Calculated properties

crystal & space group & method & result \\
\hline
tetragonal Bi$_3$Al$_4$As & I$\bar{4}$2m & r²SCAN+rVV10 & equilibrium crystal shape (ECS) elongation 1.04; equilibrium crystal shape (ECS) flatness 1; area fraction of the dominant facet family in the Wulff shape 56 %; average surface energy of the equilibrium crystal shape 0.658 J m⁻²; ΔE$_f$ (5 nm particle) 0.047 eV/atom; equilibrium crystal shape (ECS) sphericity Ψ 0.94 \\
NdRhBr & R-3m & rev-vdW-DF2 & equilibrium crystal shape (ECS) elongation 1; equilibrium crystal shape (ECS) flatness 9.12; area fraction of the dominant facet family in the Wulff shape 82 %; average surface energy of the equilibrium crystal shape 0.26 J m⁻²; equilibrium crystal shape (ECS) sphericity Ψ 0.47 \\